## orthorhombic HfO₂ (Pbcn)
r²SCAN results
electron density of states mass: 1.7 m_e
effective density of conduction states at 300 K: 5.6e+19 per cm³
distance to the next conduction band: 0.00 eV
hole mass: 3.2 m_e
hole density of states mass: 8.2 m_e
effective density of valence states at 300 K: 5.9e+20 per cm³

## monoclinic SrB₂S₄ (Cc)
r²SCAN results
electron density of states mass: 1.9 m_e
effective density of conduction states at 300 K: 6.8e+19 per cm³
distance to the next conduction band: 0.47 eV
hole mass: 2.0 m_e
hole density of states mass: 2.1 m_e
effective density of valence states at 300 K: 7.7e+19 per cm³

## cubic Fr₂NaLaCl₆ (Fm3̄m)
r2SCAN+rVV10 results
electron density of states mass: 25 m_e
effective density of conduction states at 300 K: 3.2e+21 per cm³
distance to the next conduction band: 0.08 eV
hole mass: 2.6 m_e
hole density of states mass: 10 m_e
effective density of valence states at 300 K: 8.3e+20 per cm³

## rhombohedral K₂Ni(CO₃)₂ (R3̄m)
r2SCAN+U results
electron density of states mass: 5.7 m_e
effective density of conduction states at 300 K: 3.4e+20 per cm³
distance to the next conduction band of its spin: 0.22 eV
hole mass: 2.0 m_e
hole density of states mass: 2.9 m_e
effective density of valence states at 300 K: 1.3e+20 per cm³